First-principles data

crystal & space group & case & theory & remark & result \\
\hline
bare Ru(0001) & - & reaction Hf(NMe2)4 → Hf(NMe2)3* + NMe2* (Hf(NMe2)4 = tetrakis(dimethylamido)hafnium) at a full inhibitor layer of butanethiol (bound by BuSH → C4H9S* + ½ H2; 5.7 per nm²), 1.57 nm² cell, gas at 10 Pa & transition-state theory on optB88-vdW//r2SCAN+rVV10 & not checked against measurements; a surface atom is drawn up, over an unknown barrier; from a constrained structure, not a true saddle; with estimated vibrations & log10(k/s⁻¹) from the adsorbed state at 250 °C -57.9 \\
low-density a-InGaZnO4 model with ρ = 5.53 g·cm⁻³ & - & Zn atom (bonded to 4 O at 1.99 to 2.11 Å), defect-free, melt-quenched sample 3 & HSE06 on r2SCAN geometries & such values missed their lab check; a learned potential made the glass & nuclear quadrupole coupling constant C_Q of ⁶⁷Zn -12.0 MHz \\
rhombohedral Mo6S8Sb & No. 148 & structure optimized with r2SCAN & HSE06 + Boltzmann transport with a constant mean free path & not checked against measurements & three-axis average of the transverse orbital MR at a field-mean free path product of 100 T nm 1.7 %; three-axis average of the transverse orbital MR at a field-mean free path product of 1000 T nm 40 %; longitudinal Lorentz-force magnetoresistance Δρ/ρ0 (three-axis mean, B × mean free path = 100 T nm) 0.87 %; longitudinal Lorentz-force magnetoresistance Δρ/ρ0 (three-axis mean, B × mean free path = 1000 T nm) 21 % \\
substitutional Hf on the Mo site in freestanding 2H-MoSe2 monolayer & - & - & rev-vdW-DF2 & such values missed their lab check & (-1/-2) thermodynamic transition level above the valence band edge 1.32 eV; (-1/-2) thermodynamic transition level below the conduction band edge 0.17 eV; (-1/-2) charge transition level relative to the vacuum level -4.21 eV \\